{"formula": "trigonal ordered ZnSe0.5S0.5", "sg": "P3m1", "xc": "r2SCAN meta-GGA", "hole polaron coupling constant α": 0.97, "electron Fröhlich coupling constant": 0.46}
{"formula": "InAlN2", "sg": "Pmc21", "xc": "r2SCAN meta-GGA", "hole polaron coupling constant α": 1.3, "electron Fröhlich coupling constant": 0.48}
{"formula": "RhSbSe", "sg": "P213", "xc": "r2SCAN meta-GGA", "hole polaron coupling constant α": 0.15, "electron Fröhlich coupling constant": 0.40}
{"formula": "orthorhombic ordered CdTe0.25Se0.75", "sg": "Pmm2", "xc": "r2SCAN meta-GGA", "hole polaron coupling constant α": 0.85, "electron Fröhlich coupling constant": 0.34}